Simulation summary

## C₈H₅ClN₂O₂ in P2₁/c, monoclinic
r2SCAN+rVV10 results
E_form: -0.17 eV/atom

## anti-Th3P4-type Bi₃Nd₄
r2SCAN+rVV10 results
Nd local moment (4f moments not included): 0.28 μB
Bi local moment (4f moments not included): -0.03 μB